First-principles data

LAK + Landauer transport predicts that the Al-terminated θ-CuAl2(110)/N/Al2-terminated θ-CuAl2(110) junction with 3.3 N atoms/nm² (written bottom/top, parallel close-packed rows) (remark: the same calculation in r2SCAN missed its lab check on sharp joins of pure metals; an idealized interface) has a specific resistance of 0.887 fΩ m², a mean electron reflection probability of 43.8 % and a Landauer conductance per area of 0.4944 ×10¹⁵ S/m².
r2SCAN + Landauer transport gives the Σ35 (513)[11-2] symmetric tilt grain boundary in fcc Cu (remark: this method missed its lab check) a specific resistance of 0.105 fΩ m², a mean electron reflection probability of 10.8 % and a Landauer conductance per area of 1.030 ×10¹⁵ S/m².
r2SCAN + Landauer transport predicts that the Σ11 (554)/(-1-18)[1-10] asymmetric tilt grain boundary in bcc Ta (remark: this method missed its lab check) has a specific resistance of 0.792 fΩ m², a mean electron reflection probability (incident from the (554) grain) of 57.5 %, a mean electron reflection probability (incident from the (-1-18) grain) of 58.5 % and a Landauer conductance per area of 0.7319 ×10¹⁵ S/m².
LAK + Landauer transport gives the Σ11 (332)[1-10] symmetric tilt grain boundary in CsCl-type IrAl (remark: the same calculation in r2SCAN missed its lab check on pure metals' clean boundaries; may not be converged) a specific resistance of 16.4 fΩ m², a mean electron reflection probability of 82.2 % and a Landauer conductance per area of 0.05019 ×10¹⁵ S/m².
PBEsol + Landauer transport predicts that the fcc Cu(111) / bcc W(110) junction (lower crystal first, 10:8 ratio of surface cells, max. strain 1.2%, 6° between close-packed directions of adjacent crystals) (remark: the same calculation in r2SCAN missed its lab check; an idealized interface) has a specific resistance of 2.44 fΩ m², a mean electron reflection probability (incident from the lower Cu) of 73.9 %, a mean electron reflection probability (incident from the upper W) of 67.5 % and a Landauer conductance per area of 0.2900 ×10¹⁵ S/m².
r2SCAN + Landauer transport predicts that the Σ19 (532)[-111] symmetric tilt grain boundary in rock-salt TiN (remark: this method missed its lab check on pure metals' clean boundaries; may not be converged) has a specific resistance of 1.28 fΩ m², a mean electron reflection probability of 62.1 % and a Landauer conductance per area of 0.4857 ×10¹⁵ S/m².
LAK + Landauer transport predicts that the Σ9 (114)[1-10] symmetric tilt grain boundary in CsCl-type NiAl (remark: the same calculation in r2SCAN missed its lab check on pure metals' clean boundaries) has a specific resistance of 0.519 fΩ m², a mean electron reflection probability of 34.1 % and a Landauer conductance per area of 0.6584 ×10¹⁵ S/m².
LAK + Landauer transport predicts that an fcc Rh bicrystal boundary of asymmetric tilt type, 8.9° about [111], plane pair (0 1 -1)/(1 5 -6) (remark: the same calculation in r2SCAN missed its lab check; a lower structure may exist) has a specific resistance of 0.169 fΩ m², a mean electron reflection probability (incident from the (0 1 -1) grain) of 27.9 %, a mean electron reflection probability (incident from the (1 5 -6) grain) of 28.7 % and a Landauer conductance per area of 1.679 ×10¹⁵ S/m².
LAK + Landauer transport gives the C11b MoSi2(110) / 7.1 S atoms per nm² / C11b MoSi2(110) junction (listed from the bottom up, close-packed rows parallel) (remark: the same calculation in r2SCAN missed its lab check on sharp joins of pure metals; an idealized interface; sensitive to the cell, as the crystal has few channels) a specific resistance of 10.9 fΩ m², a mean electron reflection probability of 53.2 % and a Landauer conductance per area of 0.04874 ×10¹⁵ S/m².
r2SCAN + Landauer transport predicts that the hcp Ru(0001) / ~20 Å melt-quenched TaN / hcp Ru(0001) junction (mean value from 3 small supercells, layers from the bottom up, close-packed rows in parallel) (remark: this method missed its lab check on sharp joins of pure metals; a learned potential made the glass) has a specific resistance of 8.27 fΩ m².
PBEsol + Landauer transport predicts that an fcc Ir bicrystal boundary of asymmetric tilt type, 56.4° about [111], plane pair (-5 9 -4)/(-18 7 11) (remark: the same calculation in r2SCAN missed its lab check; may depend on the cell's size; may not be converged) has a specific resistance of 0.606 fΩ m², a mean electron reflection probability (incident from the (-5 9 -4) grain) of 54.8 %, a mean electron reflection probability (incident from the (-18 7 11) grain) of 55.0 % and a Landauer conductance per area of 0.9069 ×10¹⁵ S/m².
PBEsol + Landauer transport gives the asymmetric 55.9° tilt grain boundary about [110], (-1 1 11)/(-7 7 5) in bcc Mo (remark: the same calculation in r2SCAN missed its lab check) a specific resistance of 0.950 fΩ m², a mean electron reflection probability (incident from the (-1 1 11) grain) of 55.3 %, a mean electron reflection probability (incident from the (-7 7 5) grain) of 53.9 % and a Landauer conductance per area of 0.5751 ×10¹⁵ S/m².